Simulation summary

Formula  Symmetry  System  Functional  Result  lab value
chalcopyrite CuGaSe2  I-42d  Se vacancy  r2SCAN with HSE06 band edges  number of unpaired electrons (q = +2) 0.00; number of unpaired electrons (q = 0) 0.00; number of unpaired electrons (q = -1) 1; number of unpaired electrons (q = -2) 0.00  -
Cu₂O (cuprous oxide)  I4₁/amd  (112) surface plane, terminated by Cu over O, from the bulk band edges  r²SCAN  conduction band minimum below the vacuum level 5.21 eV  Cu2O (cuprite, Pn-3m): electron affinity 3.1 eV (300 K, approximate)
AlInSeTe₃Zn  P1  (001) surface plane, terminated by a half-occupied layer of In over 2 Te and, on the other side, terminated by a half-occupied layer of In over Te  r2SCAN+rVV10  average surface formation energy 0.62 J m⁻²; E_CBM − ESS (lowest unoccupied surface state) 0.53 eV; isotropic part of the mean tensile surface stress 1.2 N/m  -
Co₂O₈P₂Sr  P-1  Co–Sr antisite pair, charge: 0  r2SCAN+U  formation energy of a pair of neighbouring anti-site defects 2.11 eV  -